DFT results

## clean Mo(110), bis(acetylacetonato)dioxomolybdenum adsorbed on a full inhibitor layer of (dimethylamino)trimethylsilane (bound by SiMe3(NMe2) → SiC5H14N* + ½ H2; 2.0 per nm²), A = 1.54 nm² per cell
r2SCAN+rVV10 results
remark: the inhibitors move aside, over an unknown barrier
closest approach of the molecule's O to any surface Mo atom: 2.06 angstrom
z(Mo, precursor) − z(top heavy atom, undisturbed layer): -2.1 angstrom
net QTAIM (Bader) charge of the adsorbed species: -2.18 e